First-principles data

amorphous In-Ga-Zn oxide (In:Ga:Zn = 5:1:3), O atom (bonded to 3 In; 3.27 Å from the defect) at an O vacancy (charge 0; the missing O was bonded to 3 In and 1 Zn; nearest metals In at 1.7 Å, In at 1.8 Å, In at 2.7 Å, Zn at 2.7 Å and In at 3.6 Å) / HSE06 on r²SCAN geometries (remark: such values missed their lab check; a learned potential made the glass) / quadrupole coupling C_Q of ¹⁷O 4.87 MHz